Computed values

When CsAg2F7 (Pmc21) is calculated with HSE06, the computed least direct gap is 2.30 eV.

We ran r2SCAN on Rb2AgF4 (Cmce) and found that its volume is 19.2 Å³/atom.